{"formula": "reaction Rh(C2H4)2(Cp)* → Rh(C2H4)2* + (Cp)* on Rh(111) precovered with 12.7 H per nm²", "case": "supercell area of 1.57 nm²", "xc": "rev-vdW-DF2", "remark": "this method missed its lab check on clean surfaces' barriers; any barrier to entering the layer is left out; DFT didn't follow the whole path; the saddle is mainly another motion than the bond's breaking", "energy of the transition state relative to the gas-phase reactant [eV]": -0.59}
{"formula": "the reaction Si3H8* → SiH3SiH2* + SiH3* on Mo/Si-terminated tetragonal MoSi2(110)", "xc": "RPBE//rev-vdW-DF2", "remark": "it probably has a faster way to split", "energy of the transition state relative to the gas-phase reactant [eV]": -1.66}
{"formula": "reaction Ru(dmbd)(CO)3* → Ru(dmbd)(CO)2* + CO* on Ru(0001) precovered with 0.6 dmbd per nm²", "case": "1.59 nm² cell, dmbd: 2,3-dimethylbutadiene", "xc": "optB88-vdW//rev-vdW-DF2", "remark": "the same calculation in rev-vdW-DF2 missed its lab check on clean surfaces' barriers", "energy of the transition state relative to the gas-phase reactant [eV]": -3.41, "energy of the transition state less that on the clean surface, both relative to the gas [eV]": -0.05}
{"formula": "NH3* → NH2* + H* on Mo(110) already carrying 5.3 × 10¹⁴ Cl adatoms/cm²", "case": "supercell area of 1.12 nm²", "xc": "RPBE//rev-vdW-DF2", "remark": "the layer rearranges into a higher form than its reference, and a lower one may exist; any barrier to entering the layer is left out", "energy of the transition state relative to the gas-phase reactant [eV]": 0.77}